DFT results

r2SCAN gives largely disordered CdPt on amorphous Al2O3 with 7 O/nm² between them (remark: a learned potential made the glass) a work function of the parted electrode of 4.650 eV.
r2SCAN gives crystalline Hf3NbC4 on amorphous HfO2 (remark: a learned potential made the glass) a work function of the parted electrode of 3.452 eV and a unrelaxed work of separation of 1.837 J/m².